DFT results

With r2SCAN+rVV10, we obtain for an unsupported (100) nanosheet comprising 6 cationic layers of orthorhombic Pbcn-HfO₂ (indexed on a 4.9 × 5.7 × 5.2 Å cell, with 1 H2O taken up on each face per 30 Å² cell) (remark: not checked against measurements; sensitive to the arrangement of H; the k-mesh can miss a band edge) a mean electron affinity χ of the two faces, referenced to the bulk conduction band minimum of 2.14 eV.